Compound & Space group & Method & Formation energy per atom [eV/atom] \\
\hline
TaW3 & Fm-3m & PBE & -0.09 \\